According to r2SCAN+rVV10, the (010) surface of Cd4TeS3 [Pmm2] has a semi-local DFT electron affinity (EA) of 4.62 eV and a depth of the valence band maximum below the vacuum level in semilocal DFT of 5.53 eV.